Simulation summary

PBEsol ΔSCF on r²SCAN+rVV10 geometries predicts that a surface Co atom (bonded to H and 9 Co; level with the adsorbate-free surface's top heavy atom; one of 2 alike) beside the adsorbed product of the step OH* → O* + H* (earlier: OH is adsorbed alone) on bare Co(0001) slab (adsorbate coverage of 1.19 per nm²) (remark: the product may have lower forms; about the mean of a spin-split line) has a Co 2p3/2 chemical shift referenced to the substrate's own Co 2p3/2 line of -0.20 eV.